DFT results

Compound  Case  Theory  Remark  Result
monoclinic gallium sesquioxide  point defect C_O, charge -2, on the O site with 4 Ga at 1.87 to 2.07 Å, atom: Ga with 1 C at 1.92 Å and 5 O at 1.97 to 2.32 Å, 1.9 Å from the defect  HSE06 ΔSCF on r2SCAN geometries  such values missed their lab check, which had only other elements  gallium 2p core-electron binding energy minus its value at the same site in the defect-free lattice -1.63 eV; Ga 2p BE shift referenced to the mean over Ga sites in the pristine host -1.68 eV
amorphous multicomponent oxide with In, Ga and Zn cations in a mole ratio of 2:3:1  Ga atom (neighbours O at 1.92, 1.97, 2.00, 2.00 and 2.05 Å; H at 1.78 Å; nearest metal In at 3.01 Å; 1.78 Å from the defect) at interstitial H (charge -1; as H on metal; nearest metals Ga at 1.8 Å, In at 2.0 Å, Ga at 2.8 Å, Ga at 3.0 Å and Ga at 3.2 Å)  LAK ΔSCF on r2SCAN geometries  not checked against measurements; a learned potential made the glass; usually not the lowest form at this charge; without the cell's charged background, about 0.2 eV higher per unit of positive charge  Ga 2p chemical shift in binding energy, referenced to the average of all Ga sites in the defect-free film -0.25 eV
amorphous InGaZnO4 quenched at 270 K/ps  Ga atom (neighbours O at 1.84, 1.85 and 1.87 Å; H at 1.65 Å; nearest metal Zn at 3.17 Å; 1.65 Å from the defect) at an O vacancy holding two H (charge +2; as one H on metal and a hydroxyl; the missing O was bonded to 1 In, 1 Ga and 2 Zn; nearest metals Ga at 1.8 Å, In at 2.1 Å, Zn at 2.4 Å, Zn at 2.5 Å and In at 3.5 Å)  r2SCAN ΔSCF  not checked against measurements; a learned potential made the glass; without the cell's charged background, about 0.2 eV higher per unit of positive charge  Ga 2p chemical shift in binding energy, referenced to the average of all Ga sites in the defect-free film 0.58 eV
GaAs (gallium monoarsenide)  point defect Va_As, charge +3, atom: Ga with 3 As at 2.39 Å, 3.0 Å from the defect  PBEsol ΔSCF on r2SCAN geometries  such values missed their lab check, which had only other elements; one k-point can split like atoms by about 0.3 eV; less sure, as charge may have moved towards the hole  change in gallium 2p binding energy from its perfect-crystal value 1.10 eV